## IrSbP [P2₁/c, No. 14]
hybrid DFT (HSE06) results
mean distance from Ir to its 7 nearest neighbours: 2.548 Å